DFT results

r2SCAN+rVV10 predicts that TlScTe2 (thallium scandium telluride) [R-3m] has an electron effective mass of 0.87 m_e.

r2SCAN+rVV10 gives C6N3S2F8 [P-1] an electron effective mass of 4.70 m_e.